DFT results

At the r2SCAN molecular dynamics level, the recoil ejection of GeH2 from the surface of hydrogen-terminated Si0.5Ge0.5 (100)-(2×1) with singly capped dimer atoms, modified by adding 3.3 × 10¹⁴ cm⁻² of HF (T = 0 K, supercell area 1.22 nm², outward normal recoil of the whole GeH2 species, with its Ge atom 3.16 Å deeper than the topmost atom and 2 Ge–Si bonds to the surface) (remark: not checked against measurements) shows an outward kinetic energy left to the GeH2 once it has escaped (estimated after a recoil of 6.368 eV) of 0.06 eV and an outward kinetic energy left to the GeH2 once it has escaped (estimated after a recoil of 6.718 eV) of 0.41 eV.